| Formula | Symmetry | Theory | Result |
|---|---|---|---|
| I-type YbIr2Si2 | - | r²SCAN | NN Ir–Si separation 2.39 Å; NN Yb–Si separation 3.12 Å |
| MnGaMoO6 | #102 | r²SCAN+U | electron occupation of the 4d subshell per molybdenum atom 3.4; mean energy of the filled molybdenum 4d states measured from the valence band edge -4.49 eV; electron occupation of the 2p subshell per oxygen atom 4.9; mean energy of the filled oxygen 2p states measured from the valence band edge -3.71 eV |
| Nb4WSi3 | #140 | r²SCAN | small-sphere absorption in water over the 400–700 nm range 12 μm²/μm³; small-sphere absorption in water over the 700–1350 nm range 3.9 μm²/μm³ |
| Zr3Te | #123 | r²SCAN | ρ × λ (worst axis) 17.4 ×10⁻¹⁶ Ω m² |
| NaFeNbS3 | #11 | r²SCAN | net magnetization 0.00 Bohr magnetons per atom |
| CaHAt2 | #2 | r²SCAN + spin-orbit coupling | spin splitting of the valence band 0.00 meV; linear-in-k valence-band spin-splitting parameter 0.00 eV Å; magnitude of the conduction-band spin splitting 0.00 meV; coefficient α of the linear-in-k spin splitting in the conduction band 0.00 eV Å |
| CsAgHfCl6 | P-31c | r²SCAN+rVV10 shifted to the HSE06 gap | refractive index at 589 nm (E ⊥ c) 1.73; index of refraction along c at a wavelength of 589 nm 1.71 |
| CsPaV2O8 | #164 | r²SCAN | electron occupation of the 5p subshell per cesium atom 6.0; mean energy of the filled cesium 5p states measured from the valence band edge -5.45 eV; electron occupation of the 6d subshell per protactinium atom 1.5; mean energy of the filled protactinium 6d states measured from the valence band edge -2.82 eV; electron occupation of the 5f subshell per protactinium atom 1.5; mean energy of the filled protactinium 5f states measured from the valence band edge -1.81 eV |
| Ta3VS6 | P6322 | r²SCAN | Fermi-level DOS projected onto Ta 5d orbitals (per eV per Ta atom) 0.061; Fermi-level DOS projected onto V 3d orbitals (per eV per V atom) 0.26; Fermi-level DOS projected onto S 3p orbitals (per eV per S atom) 0.019 |
| BaAs2F8 | #12 | r²SCAN+rVV10 | E above hull 36 meV atom⁻¹; cohesive energy of the solid 4.20 eV atom⁻¹; density ρ 4.55 g/cc |
| silicon diphosphate | #205 | r²SCAN | electron occupation of the 3p subshell per silicon atom 1.0; mean energy of the filled silicon 3p states measured from the valence band edge -7.59 eV; electron occupation of the 3p subshell per phosphorus atom 1.1; mean energy of the filled phosphorus 3p states measured from the valence band edge -6.26 eV; electron occupation of the 2p subshell per oxygen atom 5.1; mean energy of the filled oxygen 2p states measured from the valence band edge -3.41 eV |
| Cs2PbCeSe4 | #10 | HSE06 | calculated min. direct gap 1.24 eV; calculated band gap with SOC 1.14 eV; calculated Eg^dir (with SOC) 1.14 eV |
| SrAu2Ga3 | #12 | r²SCAN | small-sphere absorption in water over the 400–700 nm range 19 μm²/μm³; small-sphere absorption in water over the 700–1350 nm range 4.2 μm²/μm³ |
| Mg5ZnGa6 | #71 | r²SCAN | reflectance dip wavelength 690 nm; reflectivity at the dip wavelength 76 % |
| SrPu2S4 | #63 | r²SCAN+rVV10 | NN Pu–S separation 2.72 Å; NN Sr–S separation 2.91 Å |
| ScPSe3S | P-1 | r²SCAN+rVV10 | me* 0.94 m0 |